Computed values

[PBE] monoclinic GaInN₂ in Cm, #8: mass per unit volume = 6.380 g/cm^3, mean NN distance = 2.024 Å, cell length a = 12.49 Å, cell length b = 3.390 Å, c = 5.911 Å, conventional unit cell angle β = 117.8 °